Calculated properties

With PET-OMat-S (machine-learned potential), we obtain for NiAu4Cu2 in I4/mmm a bulk modulus B of 130 GPa.
Calculations on InGaSeTe in P3m1 with rVV10 (remark: doubtful: it relaxed to a cell whose proportions differ from the given one's by over 8%) yield a bulk modulus B of 28 GPa.